First-principles data

Within HSE, a film with its surfaces parallel to the (100) planes of Ni5Rh4 (about 8 Å thick ({110} on the underlying cubic axes)) is found to have a DOS near E_F (about ±0.2 eV) of 0.348 states/eV per atom, a spin polarization ratio near the Fermi energy of -32.94 % and a maximum atom-resolved spin moment of 1.255 μB.
The (11-20) face of InNi2Co2Sb [P-6m2, no. 187] (4.2 Å film) was studied in HSE (remark: not the ground state), where its DOS near E_F (about ±0.2 eV) equals 0.244 states/eV per atom, its spin polarization ratio near the Fermi energy equals 35.84 % and its maximum atom-resolved spin moment equals 2.139 μB.
Within r²SCAN+SOC, the (110) face of Nb5Se4 [I4/m, no. 87] (20.9 Å film) is found to have a DOS near E_F (about ±0.2 eV) of 0.463 states/eV per atom.
The (110) face of Sc5SiS4 [I4/m, no. 87] (11.6 Å film) was studied in MS-B86bl, where its DOS near E_F (about ±0.2 eV) equals 0.488 states/eV per atom.
Within GGA-PBEsol, a (10-10) film of Ti2Sn (about 8 Å thick, with Ga for the outermost Sn) is found to have a DOS near E_F (about ±0.2 eV) of 1.256 states/eV per atom, a spin polarization ratio near the Fermi energy of -4.06 % and a maximum atom-resolved spin moment of 0.437 μB.
The (10-10) face of Sn3Pt2Sc3 [P-62m, no. 189] (12.8 Å film) was studied in HSE, where its DOS near E_F (about ±0.2 eV) equals 0.403 states/eV per atom.
The (311) surface of fcc Ir [Fm-3m] (3.5 Å film) was studied in r²SCAN+SOC, where its DOS near E_F (about ±0.2 eV) equals 1.482 states/eV per atom.
Within r²SCAN, Y2Cu2GeSn [P3m1] is found to have a DOS near E_F (about ±0.2 eV) of 0.143 states/eV per atom.
Within MS-B86bl, the (110) face of NiAuSb [F-43m, no. 216] (6.4 Å film) (remark: doubtful) is found to have a DOS near E_F (about ±0.2 eV) of 0.564 states/eV per atom.
ZnCo4 [I4/m, no. 87] was studied in GGA-PBEsol, where its DOS near E_F (about ±0.2 eV) equals 1.131 states/eV per atom, its spin polarization ratio near the Fermi energy equals -66.11 %, its G_Hill equals 86.57 GPa, its E_VRH equals 228.3 GPa, its elastic stiffness constant C11 equals 306.3 GPa and its elastic stiffness constant C12 equals 145.8 GPa.
Sn3Ru2Ti3 [P-62m, no. 189] was studied in AM05, where its DOS near E_F (about ±0.2 eV) equals 0.461 states/eV per atom.
A (10-10) film of Y3Ni2CuAl3 (about 12 Å thick (on the ordered crystal's own axes)) was studied in mBEEF, where its DOS near E_F (about ±0.2 eV) equals 0.772 states/eV per atom.